First-principles data

gas-phase reaction Al(dmap)3 → Al(dmap)2 + dmap, dmap: 1-dimethylamino-2-propoxo; a collision-limit estimate on ωB97M(2)//PBE0-D3(BJ) (remark: not checked against measurements); log₁₀ of the upper-bound high-pressure-limit rate coefficient in s⁻¹ at 200 °C -35.2; log₁₀ of the upper-bound high-pressure-limit rate coefficient in s⁻¹ at 300 °C -25.3; log₁₀ of the upper-bound high-pressure-limit rate coefficient in s⁻¹ at 400 °C -18.3